DFT results

DFT-HSE06 gives ordered In0.25Ga0.5Al0.25As0.5P0.5 (space group P2, no. 3) (remark: doubtful: it includes the strain energy of another functional's geometry) an energy of mixing from InGa2AlP4 and InGa2AlAs4 in the P-42m structure of 7.312 meV/atom.